Calculated properties

PBEsol+D3 predicts that α-quartz silica in P3121, #152 (+3.6% uniaxial strain along [0001]) has an energy relative to the unstrained cell of 5.747 meV/atom and a uniaxial stress, positive in tension of 4.226 GPa.
GGA-PBEsol gives TaWMoP3 in P3m1 a volume of 14.6 Å³/atom.
GGA-PBEsol predicts that sodium indate (NaInO2) in R-3m, #166 has an elastic constant C33 of 146.8 GPa, an elastic constant C44 of 44.13 GPa, a Poisson's ratio (Hill average) of 0.254, a longitudinal speed of sound in a polycrystal of 5.599 km/s, a transverse speed of sound in a polycrystal of 3.216 km/s and an elastic Debye temperature of 459.3 K.
GGA-PBEsol gives Ti2MoCN2 in I4mm (remark: without LO-TO splitting) a highest zone-center phonon of 697 cm-1.